{"formula": "TaSn2Pt2Se10", "sg": "P-3m1", "case": "+0.8% uniaxial strain along [1-100]", "xc": "r2SCAN+D3(BJ)", "computed bandgap energy [eV]": 0.00}